Computed values

crystal  system  method  remark  transition level above valence band of Si0.25Ge0.75 (+1/0) [eV]
Ge dangling bond with mixed back-bonding (two Si, one Ge) near SiO2-covered relaxed Si0.25Ge0.75(001)  0.9 Å into the Si0.25Ge0.75 from interface 1  HISS  one site in one model; one charge is only metastable; the same calculation in HSE06 failed its lab check on Si and SiC  -0.37